| formula | symmetry | system | method | surface energy [J/m2] |
|---|---|---|---|---|
| L12 PdCu3 | Pm-3m | (110) surface | PBE | 1.54 |
| (001)-oriented Ba4N2O8Ta3 surface | I4/mmm | - | r2SCAN | 0.44 |
| Ti2CuN (titanium copper nitride) | P63/mmc | (10-12) face | r2SCAN | 1.86 |
| La-Sn compound La3Sn | Pm-3m | (221) face | PBE | 0.80 |
| (101)-oriented B2Ni2O surface | I4/mmm | nonmagnetic calculation | PBE | 1.37 |
| CsNaPd4Ge4 | Pmc21 | (100) surface | r2SCAN | 0.27 |
| LaCuS2 (lanthanum copper sulfide) | P21/c | (001) face | r²SCAN+rVV10 | 0.79 |
| nickeline (NiAs) | P63/mmc | (10-10) surface, no spin | PBE | 0.77 |